First-principles data

At the optB88-vdW level, ordered W₀.₅Mo₀.₅Te₀.₅Se₁.₅ in P1 ([001] axis strained uniaxially by -1%) shows an orientationally averaged effective hole mass (harmonic average) of 1.096 m₀.